Computed values

SG4 gives the (100) facet of ordered Cs0.5Rb0.5HCl2 (space group I422) (3.6 Å film) an electron affinity of 1.42 eV.
r2SCAN predicts that the (010) facet of Li2 Na2 Np1 O5 (space group Cm) (4.5 Å film) has an electron affinity of 2.32 eV.
HSE06 gives the (010) facet of Sn2 Sr1 Te3 (space group Immm) (9.6 Å film) an electron affinity of 3.27 eV.
r2SCAN+rVV10 gives a nanosheet of Br6 Ge1 Pb2 (space group P-31m) (1 layer) an electron affinity of 4.06 eV.
PBEsol+U predicts that the (10-10) facet of F6 Hf1 Mn1 (space group R-3) (6.7 Å film) has an electron affinity of 2.97 eV.
HSE06 gives the (11-20) facet of F6 In1 V1 Zn1 (space group P312) (8.0 Å film) an electron affinity of 3.64 eV.
HSE06+D3 predicts that a nanosheet of Hg1 Po1 Se2 (space group C2/m) (1 layer) has an electron affinity of 3.64 eV.
vdW-DF3-opt1 gives a sheet of Ca2PbI6 (space group P-31m) (3 layers) an electron affinity of 3.25 eV.
PBEsol predicts that a Ge_{As} center in a sheet of As1 P1 (12.5% Ge) has an electron affinity of 4.96 eV.
PBEsol predicts that the (100) surface of SrO3 (space group Aea2) (8.8 Å film) has an electron affinity of 1.86 eV.
r2SCAN+rVV10 predicts that the (010) facet of zirconium germanate (space group P21/c) (9.3 Å film) has an electron affinity of 4.45 eV.
HSE06 gives the (100) facet of ordered Sn0.8Ge0.2Te (space group I4) (14.7 Å film) an electron affinity of 3.64 eV.